Simulation summary

* tetragonal Bi5La3O8I8 (P4mm): r2SCAN+rVV10 G 21 GPa, E-modulus 53 GPa